First-principles data

A Ga atom (neighbours O at 1.84, 1.95, 1.99 and 2.02 Å; H at 1.71 Å; nearest metal Ga at 2.97 Å; 1.71 Å from the defect) at an O vacancy holding one H (charge +1; as H on metal; the missing O was bonded to 3 In and 1 Ga; nearest metals Ga at 1.9 Å, In at 2.1 Å, In at 2.3 Å, In at 2.7 Å and In at 3.6 Å) in amorphous InGaO_x (In/Ga = 1/2) was studied in LAK ΔSCF on r2SCAN geometries (remark: not checked against measurements; a learned potential made the glass; without the cell's charged background, about 0.2 eV higher per unit of positive charge), where its Ga 2p core-level binding energy shift relative to the Ga average in the defect-free film equals 0.46 eV.